Simulation summary

RbAgGe2 (P4/mmm) by r2SCAN -> formation energy per atom 0.4 eV/atom